Computed values

According to LAK, fluorite-type NiSi2 (DFT-r2SCAN optimised crystal structure) has a mean Fermi velocity of 7.93 ×10⁵ m/s.
At the r²SCAN level, a Ga atom (bonded to 5 O; 3.76 Å from the defect) at interstitial H (charge -1; as H on metal; nearest metals Ga at 1.6 Å, Ga at 2.5 Å, Ga at 2.6 Å, Ga at 2.8 Å and Ga at 3.7 Å) in a-Ga2O3 (remark: not checked against measurements; a learned potential made the glass; usually not the lowest form at this charge; includes a lasting rearrangement of the glass; without the cell's charged background, about 0.2 eV higher per unit of positive charge; with the core hole its sign may differ) shows an initial-state Ga 1s binding-energy shift (relative to its element's mean in the defect-free film) of -0.32 eV and an initial-state Ga 1s binding-energy shift (relative to the same atom without the defect) of -0.44 eV.
At the RPA+rSE@PBEsol//r²SCAN+rVV10 level, AlMe3 adsorbed on fluorinated wurtzite ZnO(10-10), with 11.9 F per nm² (adsorbed without dissociation, 0.75/nm²) (remark: not checked against measurements; counts from the monomer, though the vapour can be largely dimers; the surface is metastable, as it has a lower form; a bond of the surface opens) shows an adsorption energy (negative if bound) of -1.33 eV.
According to BEEF-vdW on rescaled rev-vdW-DF2 geometries, F substituting for one Ta atom at a depth of 4.2 Å in Si-terminated TaSi2(10-12) (F displaced from the lattice site after relaxation) (remark: the same calculation in rev-vdW-DF2 missed its lab check on pure metals) has a substitution energy (F taken from gaseous HF minus ½ H2, Ta returned to solid Ta) of 4.54 eV.